DFT results

Q: What does MACE-MPA-0 (machine-learned potential) give for Ga3InN3Sb in #25 (uniaxially strained by +1.6% along [100], zero transverse strain)?
A: The energy relative to the unstrained cell is 1.995 meV/atom and the uniaxial stress, positive in tension is 2.432 GPa.

Task: estimate the GGA-PBEsol result for AlIn2As2Sb in #44 (-1% uniaxial deformation along [001]).
Answer: energy relative to the unstrained cell 0.402 meV/atom and uniaxial stress, positive in tension -0.453 GPa